1. 4H-SiC, ε_biax = -0.5% in the (11-20) plane: DD-r2SCANH calculated energy band gap 3.41 eV; vs measured: unstrained SiC (4H, P63mc): band gap 3.26 eV (below 5 K)
2. NaCu2VSe4 (P-42m, tetragonal): HISS+SOC calculated energy band gap 1.96 eV
3. VZr2S3Se3 (P3m1, trigonal): PBEsol+DMFT calculated energy band gap 0.00 eV
4. K3Ag3P2 (R-3m, rhombohedral): LDA (VWN) calculated energy band gap 1.12 eV
5. Fr2Rb2CuAg3Te4 (Cm, monoclinic): r2SCAN+rVV10 calculated energy band gap 0.78 eV
6. Mg2Cd5Te7 (R3m, rhombohedral): HSE06 calculated energy band gap 1.83 eV
7. Mn2Co3Al (Cmmm, orthorhombic): HSE06 calculated energy band gap 0.00 eV
8. Ga3AlN4 (I-42m, tetragonal), uniaxial [001] strain of -4.5%, laterally clamped: AM05 calculated energy band gap 2.69 eV; vs measured: Al0.25Ga0.75N (alloy): optical gap 4.2 eV (film, nanostructure, 10 K, approximate absorption edge, waveguide layer in GaN quantum dot heterostructure, photoluminescence excitation)
9. CuAu-ordered CuAlSe2 (P-4m2, tetragonal): HSE06+D3(BJ) calculated energy band gap 2.14 eV; vs measured: CuAlSe2 (chalcopyrite, I-42d): band gap 2.7 eV (298 K)
10. Na2AcYS4 (P2/m), at 3 GPa: HSE06 calculated energy band gap 3.25 eV
11. Pd3S2 (R32, rhombohedral): HISS calculated energy band gap 0.00 eV
12. PdCdAu2 (F222, orthorhombic): HSE06 calculated energy band gap 0.00 eV
13. FeNiCu2 (I-4m2, tetragonal): MS-B86bl calculated energy band gap 0.00 eV
14. TaMoN2 (Pmm2): HISS+SOC calculated energy band gap 0.00 eV
15. CsZn2BO3Cl2 (R32, rhombohedral), ε_biax = -1% in the (0001) plane: WC calculated energy band gap 3.83 eV
16. ZnTlAlS4 (I-4, tetragonal): rVV10 calculated energy band gap 1.36 eV
17. SrCdO2 (Pnma): HSE06 calculated energy band gap 2.02 eV
18. Bi4As2Se3S (Cm, monoclinic): PBEsol calculated energy band gap 0.00 eV
19. zinc-blende BAs, uniaxial [110] strain of +1.6%, laterally clamped: mBEEF calculated energy band gap 1.49 eV; vs measured: unstrained BAs (zincblende, F-43m): band gap 1.82 eV
20. Zn2SnSe4 (I-4), at 3 GPa: DD-RSH-CAM calculated energy band gap 2.10 eV
21. rock-salt HgS: HSE06 calculated energy band gap 0.00 eV; vs measured: HgS (α (cinnabar, hexagonal), P3121): band gap 2.0 eV
22. RhPtNiAl3 (P3m1, trigonal), ε_biax = -1.5% in the (0001) plane: HSE06 calculated energy band gap 0.00 eV
23. YTlSSe (P-6m2, hexagonal): r²SCAN calculated energy band gap 1.58 eV
24. FeB-type HfSi (Pnma, orthorhombic), ε_biax = +1.5% in the (100) plane: HSE06 calculated energy band gap 0.00 eV